Computed values

| crystal | symmetry | case | theory | remark | result |
|---|---|---|---|---|---|
| Rh-Sn compound RhSn2 | Cmce | - | LDA | doubtful: the average over energy may be far from the value at the Fermi level itself, and can even change the other way | DOS near E_F (about ±0.4 eV) 0.387 states/eV per atom |
| CaBiS2Br | C2/m | - | HSE06 | - | computed electronic band gap 2.74 eV |
| Mn-Co-Pd-Ni compound MnCo3Pd2Ni2 | P-4m2 | - | HSE12s | - | DOS near E_F (about ±0.2 eV) 0.353 states/eV per atom; degree of spin polarisation around E_F -44.59 %; largest local magnetic moment (spin contribution) 4.173 μB |
| ScNi2Si3 (scandium nickel silicide) | I4/mmm | - | HSE06 | - | DOS near E_F (about ±0.4 eV) 0.324 states/eV per atom |
| Bi6O8S | R-3 | at 5 GPa | LDA | - | computed electronic band gap 1.59 eV |
| CaAgTeF | P4/nmm | +0.5% uniaxial strain along [001] | PBEsol | - | volume 20.1 Å³ per atom |
| C12H4F4I2O2 | P-1 | - | optPBE-vdW | doubtful: the cell isn't fully relaxed | formation energy per atom -0.43 eV atom⁻¹ |
| InAl4NAs4 | Imm2 | - | r2SCAN | - | formation energy per atom -0.60 eV atom⁻¹ |
| La3LuBiSb3 (lanthanum lutetium bismuth antimonide) | Amm2 | +1.5% biaxial strain in the (001) plane, other dimensions held | HSE06 | - | computed electronic band gap 0.00 eV |
| AuGeSb | P213 | on the lattice of AuSnSb | PBEsol | - | DOS near E_F (about ±0.4 eV) 0.471 states/eV per atom |
| FePb2C6P6 | P-3 | - | r2SCAN+rVV10 | - | computed electronic band gap 0.86 eV |
| ZnSnSSe | P63mc | - | r2SCAN+rVV10 | - | hole conductivity effective mass (directional harmonic mean) 0.576 m0 |